Crystal & Symmetry & System & Method & Remark & Result & expt. \\
\hline
hexagonal Ta$_{3}$AlB$_{8}$ & P6/mmm & - & r²SCAN & - & a 3.045 Å; cell parameter along the c axis 13.46 Å & - \\
monoclinic Ta$_{7}$WC$_{4}$ & Pm & molybdenum-for-tantalum substitution ($\mathrm{Mo_{Ta}}$) (site 5 of 7), sublattice concentration 1/14 & r²SCAN & - & a 5.368 Å; unit-cell parameter b 3.101 Å; cell parameter along the c axis 9.758 Å; average distance from the dopant site to its 3 nearest neighbors 2.163 Å; per-atom volume change ΔV/V$_{0}$ -0.604 % & - \\
trigonal PdSn$_{6}$Bi$_{2}$ & P31m & - & PBEsol & - & a 8.125 Å; cell parameter along the c axis 4.196 Å & - \\
monoclinic CsAlTe$_{3}$ & P2$_{1}$/c & - & HSE06 & - & a 8.358 Å; unit-cell parameter b 14.14 Å; cell parameter along the c axis 7.387 Å & - \\
spinel dimagnesium silicate & - & zinc-for-silicon substitution ($\mathrm{Zn_{Si}}$), sublattice concentration 1/8 & r²SCAN & - & a 8.112 Å; average distance from the dopant site to its 4 nearest neighbors 1.900 Å; per-atom volume change ΔV/V$_{0}$ 1.887 % & - \\
Pt2PdSe6 & P-31m & - & r2SCAN+D3(BJ) & - & a 6.487 Å; cell parameter along the c axis 5.012 Å; theoretical density 8.822 g/cm³; average nearest-neighbor distance 2.514 Å; average layer spacing d$_{avg}$ 5.012 Å & - \\
orthorhombic In$_{4}$GaAlAs$_{6}$ & C222 & cadmium-for-indium substitution ($\mathrm{Cd_{In}}$) (site 1 of 2), sublattice concentration 1/8 & r²SCAN & - & a 5.913 Å; unit-cell parameter b 18.13 Å; cell parameter along the c axis 5.915 Å; average distance from the dopant site to its 4 nearest neighbors 2.626 Å; per-atom volume change ΔV/V$_{0}$ -0.221 % & - \\
cubic yttrium sesquioxide & Ia$\bar{3}$ & lutetium-for-yttrium substitution ($\mathrm{Lu_{Y}}$) (site 2 of 2), sublattice concentration 1/16 & PBEsol & - & a 10.53 Å; average distance from the dopant site to its 6 nearest neighbors 2.237 Å; per-atom volume change ΔV/V$_{0}$ -0.409 % & - \\
RhPt4Pd7 & P-3m1 & Au substituting for Pt (site 2 of 2), 8.33% Au & r²SCAN & - & a 2.762 Å; average distance from the dopant site to its 12 nearest neighbors 2.790 Å; per-atom volume change ΔV/V$_{0}$ 0.412 % & - \\
L12 FePt$_{3}$ & - & - & PBEsol & not the ground state & a 3.858 Å & a = 3.866 Å (isoferroplatinum) \\
TaSn3S8 & C2/m & As substituting for S (site 3 of 4), 1 in 24 & r2SCAN+D3(BJ) & - & a 13.44 Å; unit-cell parameter b 3.595 Å; cell parameter along the c axis 12.84 Å; average distance from the dopant site to its 3 nearest neighbors 2.642 Å; per-atom volume change ΔV/V$_{0}$ 0.692 % & - \\
Ti3MoSi4 & Pmmm & Re substituting for Mo, 1 in 4 & r²SCAN & - & a 3.492 Å; unit-cell parameter b 4.378 Å; cell parameter along the c axis 7.510 Å; average distance from the dopant site to its 12 nearest neighbors 2.740 Å; per-atom volume change ΔV/V$_{0}$ -0.314 % & - \\
monoclinic LiVF$_{6}$ & C2/m & - & HSE06 & - & a 9.308 Å; unit-cell parameter b 5.386 Å; cell parameter along the c axis 5.374 Å; theoretical density 2.595 g/cm³; average nearest-neighbor distance 1.801 Å; conventional unit cell angle β 125.3 ° & - \\
BaSnO3 & C2/c & - & r²SCAN & - & a 11.54 Å; unit-cell parameter b 10.50 Å; cell parameter along the c axis 5.522 Å; theoretical density 6.042 g/cm³; average nearest-neighbor distance 2.134 Å; conventional unit cell angle β 92.69 ° & BaSnO3 (cubic, Pm-3m): density = 7.24 g/cm³ (298 K) \\
monoclinic Y$_{2}$Ru$_{3}$Ge$_{5}$ & C2/c & silicon-for-germanium substitution ($\mathrm{Si_{Ge}}$) (4-fold site), sublattice concentration 1/20 & r²SCAN & - & a 13.65 Å; unit-cell parameter b 9.827 Å; cell parameter along the c axis 5.740 Å; average distance from the dopant site to its 4 nearest neighbors 2.429 Å; per-atom volume change ΔV/V$_{0}$ -0.379 % & - \\
Ga5BAs6 & P1 & Si substituting for B, 1 in 4 & r²SCAN & - & a 3.954 Å; unit-cell parameter b 6.804 Å; cell parameter along the c axis 10.37 Å; average distance from the dopant site to its 4 nearest neighbors 2.469 Å; per-atom volume change ΔV/V$_{0}$ 1.810 % & - \\
Cu7In6 & R-3m & Hg substituting for In (16-fold site), 1 in 24 & r²SCAN & - & a 5.236 Å; cell parameter along the c axis 27.08 Å; average distance from the dopant site to its 16 nearest neighbors 3.040 Å; per-atom volume change ΔV/V$_{0}$ -0.058 % & - \\
orthorhombic WMoIrAg & Pmma & - & r²SCAN & - & a 4.482 Å; unit-cell parameter b 2.761 Å; cell parameter along the c axis 9.919 Å; theoretical density 15.69 g/cm³; average nearest-neighbor distance 2.748 Å; shortest interatomic distance 2.723 Å & - \\
RbKCuAs & P21/m & Ca substituting for Rb, 1 in 8 & r²SCAN & - & a 6.065 Å; unit-cell parameter b 5.820 Å; cell parameter along the c axis 6.758 Å; average distance from the dopant site to its 14 nearest neighbors 3.588 Å; per-atom volume change ΔV/V$_{0}$ -1.800 % & - \\
tetragonal Fe$_{2}$Ir$_{9}$Ni & P4/mmm & manganese-for-nickel substitution ($\mathrm{Mn_{Ni}}$), sublattice concentration 1/4 & PBEsol & doubtful & a 3.763 Å; cell parameter along the c axis 11.28 Å; average distance from the dopant site to its 12 nearest neighbors 2.653 Å; per-atom volume change ΔV/V$_{0}$ 1.096 % & - \\
tetragonal CsF$_{2}$ & I4/mmm & - & r²SCAN & - & a 4.176 Å; cell parameter along the c axis 7.300 Å & - \\
triclinic HfZr$_{2}$S$_{3}$Te$_{3}$ & P1 & phosphorus-for-sulfur substitution ($\mathrm{P_{S}}$) (next to 2 Hf and 1 Zr), sublattice concentration 1/12 & rVV10 & - & a 3.804 Å; unit-cell parameter b 6.518 Å; cell parameter along the c axis 10.16 Å; average distance from the dopant site to its 3 nearest neighbors 2.544 Å; per-atom volume change ΔV/V$_{0}$ -0.193 % & - \\
rocksalt lead monoselenide & Fm$\bar{3}$m & nitrogen-for-selenium substitution ($\mathrm{N_{Se}}$), sublattice concentration 1/16 & r²SCAN & - & a 6.140 Å; average distance from the dopant site to its 6 nearest neighbors 2.822 Å; per-atom volume change ΔV/V$_{0}$ -1.810 % & - \\
tetragonal Ca$_{4}$Bi$_{2}$O & I4/mmm & arsenic-for-bismuth substitution ($\mathrm{As_{Bi}}$), sublattice concentration 1/10 & r²SCAN & - & a 4.708 Å; cell parameter along the c axis 16.52 Å; average distance from the dopant site to its 9 nearest neighbors 3.197 Å; per-atom volume change ΔV/V$_{0}$ -1.142 % & - \\